Computed values

Crystal & Symmetry & Functional & Remark & Formation energy referenced to the I-42m phases of In4AsSb3 and Al4AsSb3 [meV atom⁻¹] \\
\hline
Al2In2AsSb3 & C2 & HSE06 hybrid DFT & doubtful: it includes the strain energy of another functional's geometry & 0.644 \\